Computed values

We ran r2SCAN on interstitial Ga in Mn5Si3-type Zr5Si3 (P63/mcm) (remark: with one Si atom pushed out of its site) and found that its ΔV_rel(Ga_i) is 16.3 Å3.
When Ga_i in Ba4AlSi3 (barium aluminum silicide) (Pmm2) is calculated with r2SCAN (remark: with one Si atom pushed out of its site), the ΔV_rel(Ga_i) is 48.1 Å3.
When Ga_i in Mo3Zn3N (molybdenum zinc nitride) (Fd-3m) is calculated with r2SCAN (remark: with one Zn atom pushed out of its site), the ΔV_rel(Ga_i) is 19.8 Å3.
When Ga_i in fluorite-type cobalt disilicide is calculated with r2SCAN (remark: with one Co atom pushed out of its site), the ΔV_rel(Ga_i) is 15.0 Å3.